Calculated properties

According to RPBE//rev-vdW-DF2, (CH3)2NNH2* → CH3N(CH2)NH2* + H* on Ru(0001) precovered with 5.9 Cl/nm² (1.02 nm² surface supercell) has a barrier height from the adsorbed reactant to the transition state of 0.97 eV and a transition-state destabilisation relative to the clean surface, both energies referenced to the gas (positive = less stable) of 0.51 eV.

At the r2SCAN+rVV10 level, the etch step (*O)3SiF + Cl(g) → (*O)2SiClF + *O• (Cl• breaking the Si-O back bond, from the Si side) on amorphous-phase SiO2, θ(F) = 4.1 nm⁻² (initial Si site coordination: 1 F at 1.56 Å + 3 O at 1.61/1.62/1.63 Å, A_cell = 1.45 nm²) (remark: one patch of a glass that a learned potential made; one site of one small amorphous model; the surface is metastable, as it has a lower form) shows a QTAIM charge of the reacting Si atom in the transition state of 3.31 e, a QTAIM charge of the reacting O atom in the transition state of -1.20 e and a QTAIM charge of the reacting Cl atom in the transition state of -0.43 e.

According to ωB97M-V/SMD//B3LYP-D4 with no outer waters, aqueous [Hf(C2H3O2)2(OH)3(H2O)]⁻ (pentagonal bipyramidal, singlet, ligand bound by 3 carboxyl O; ligand, in any protonation state: acetate) has a lowest hafnium–carboxyl oxygen Wiberg bond order of 0.30, a largest hafnium–carboxyl oxygen Wiberg bond order of 0.47, a lowest Hf–OH WBI of 0.74, a greatest Wiberg bond index from Hf to a hydroxido ligand of 0.76 and a Hf–O(water) Wiberg bond order of 0.30.

At the optB88-vdW//rev-vdW-DF2 level, the reaction AlH(CH3)2* → AlH(CH3)* + CH3* on Al-terminated θ-CuAl2(001) precovered with 3.8 (Cp) per nm² (1.83 nm² cell) (remark: the same calculation in rev-vdW-DF2 missed its lab check on clean surfaces' barriers; the barrier may be far too high, as the path may not begin at the reactant's lowest pose; the saddle has no imaginary mode on a rigid slab; the surface itself rearranges; the layer rearranges into a higher form than its reference, and a lower one may exist; the search may have missed a lower arrangement of the layer; it binds differently on the clean surface; the clean surface's cell may differ in width) shows a transition-state destabilisation relative to the clean surface, both energies referenced to the gas (positive = less stable) of 1.69 eV.

According to GGA-PBEsol, Th diffusion along the Σ11 (113)[1-10] symmetric tilt grain boundary in fcc Ir (remark: the same calculation in r2SCAN missed its lab check) has an energy change on segregation from the lowest-energy site in bulk Ir (negative if energetically favourable) of -2.60 eV.

According to transition-state theory on rev-vdW-DF2 on r2SCAN+rVV10 geometries, one HF molecule on free-standing monolayer h-BN with a four-atom hole (one N and its three neighbours) whose 6 rim atoms each carry one H (remark: not checked against measurements; rough, by a factor of ten or more; no tunnelling) has a log₁₀ of the per-pore translocation rate in s⁻¹ from gas at 25 °C and 1 bar of 2.2 and a log₁₀ of the per-pore translocation rate in s⁻¹ from gas at 400 °C and 1 bar of 3.7.

At the r2SCAN + T-matrix and Boltzmann transport level, Ta incorporated on the C sublattice (Ta_{C}) in 4H-SiC (4H polytype, C k site, charge state +3, off-site Ta resembling an interstitial-vacancy pair, free-carrier scattering neglected, defect concentration 1×10²⁰ cm⁻³, directionally averaged) (remark: this method missed its lab check on dopants that give free carriers) shows a phonon thermal conductivity at 300 K with the defect's mass mismatch but unchanged force constants of 134 W m⁻¹ K⁻¹.

At the harmonic transition-state theory on r2SCAN+rVV10//rev-vdW-DF2 level, CH3OH* → CH3O* + H* on Mo(110) precovered with 5.3 Cl/nm² (1.12 nm² surface supercell) (remark: the same calculation in rev-vdW-DF2 missed its lab check on clean surfaces' barriers; the layer rearranges into a higher form than its reference, and a lower one may exist) shows a log₁₀ of the forward rate constant kf (s⁻¹) at 200 °C of 9.7, a log₁₀ of the forward rate constant kf (s⁻¹) at 300 °C of 10.3, a log₁₀ of the forward rate constant kf (s⁻¹) at 400 °C of 10.8 and a log10(k_rev/s⁻¹) at 300 °C, per site at unit coverages of -1.8.

According to r2SCAN on HSE06 geometries, the Ca–Cl complex (Ca_{Al}–Cl_{O}) in alpha-Al2O3 (space group R-3c, no. 167) (charge +2, spin 1, about C1 symmetry, nucleus: Cl with 3 Al at 2.14 to 2.25 Å and 1 Ca at 2.50 Å, part of the defect, 6.03 Å from the atom with the most spin) has a CQ(³⁵Cl) of -13.0 MHz and an integrated spin magnetization in the atom's Voronoi volume of 0.013 electrons.

According to HSE, the S–Zn complex (S_{O}–Zn_{Ga}) in beta-Ga2O3 (space group C2/m, no. 12) (charge 0, spin 1/2, on the Ga site with 4 O at a mean 1.84 Å and the O site with 3 Ga at a mean 1.91 Å, about Cs symmetry, nucleus: O with 3 Ga at 1.84 to 1.95 Å, 2.89 Å from the atom with the most spin, mean of 2 alike) (remark: this charge is never the stable one) has a smallest-magnitude principal value of the ¹⁷O hyperfine tensor of -6.31 MHz, a principal component of A(¹⁷O) with the second-largest magnitude of -6.73 MHz, a principal component of A(¹⁷O) with the largest absolute value of -28.2 MHz and a core spin-polarisation contribution to A_iso(¹⁷O) of 5.75 MHz.

According to r2SCAN on r2SCAN+rVV10 geometries, a C atom (bonded to H, 2 C and Pt; one of 4 alike) of intact adsorbed Pt(MeCp)Me3 on pristine (-111) facet of m-HfO2 (0.76 nm⁻² coverage) has a Bader charge on C in the ground state of -0.08 e, a net Bader charge of the core-ionized carbon atom, core-hole charge included of -1.21 e, a change in adsorbate Bader electron population from the ground state to the core-hole state (overestimates electron transfer) of 0.10 and a spread of the C 1s initial-state shifts across like atoms (highest minus lowest) of 0.38 eV.

At the RPBE level, the N–vacancy complex (N_{Ge}–Vac_{Ge}) in Ge (trigonal C_3v center with net charge -3, cell parameters taken from experiment) shows a mean bond length d_N–Ge from the defect N to its 3 nearest Ge atoms (64-atom host supercell, 1×1×1 k-mesh) of 1.977 Å.

At the r2SCAN+rVV10 level, initially bare Nb(110), after adsorbing 3.3 I per nm² (0.92 nm² cell) shows an initial mean Bader charge of surface Nb later bonded to 1 added I of -0.10 e, a mean atoms-in-molecules (AIM) Bader charge after the modification for surface Nb having 1 added I in its coordination shell of 0.07 e, a pre-modification average Nb–Nb back-bond distance (bonds that remain unbroken) at surface Nb sites that bind 1 added I of 2.827 Å and a dbb(Nb–Nb), mean over intact back bonds, after modification, surface Nb bonded to 1 added I of 2.844 Å.

At the DD-RSH-CAM level, Cr on Al's site in InAlP2 (space group P-4m2) shows a nearest-neighbor Cr-P distance (charge state 0) of 2.41 Å, a displacement of Cr from the lattice site in charge state 0 of 0.15 Å, a nearest-neighbor Cr-P distance (charge state -1) of 2.47 Å and a displacement of Cr from the lattice site in charge state -1 of 0.01 Å.

According to PBEsol on HSE06 geometries, the Al–F complex (Al_{Zr}–F_{O}) in HfZrO4 (hafnium zirconium oxide) (space group Pc, no. 7) (polar orthorhombic phase, Hf and Zr in alternate (001) planes, charge +1, spin 1/2, on the O site with 2 Hf and 1 Zr at a mean 2.11 Å, about C1 symmetry, nucleus: Zr with 7 O at 2.08 to 2.26 Å, 3.6 Å from the atom with the most spin) (remark: a lower, rearranged state exists; the isotropic part is numerically unsure by about 3 MHz; the isotropic part lacks core polarization) has a ⁹¹Zr isotropic hyperfine coupling constant of 5.82 MHz.

At the r2SCAN+rVV10//rev-vdW-DF2 level, the reaction HfI4(g) + 2 Si2H6(g) → HfSi2(s) + 2 SiI2(g) + 6 H2(g) (remark: this method missed its lab check, putting depositions too far uphill) shows an electronic contribution to the reaction energy of 3.30 eV, a free energy change of the reaction at 200 °C, 1 bar of each gas of 0.32 eV, a free energy change of the reaction at 300 °C, 1 bar of each gas of -0.23 eV and a free energy change of the reaction at 400 °C, 1 bar of each gas of -0.79 eV.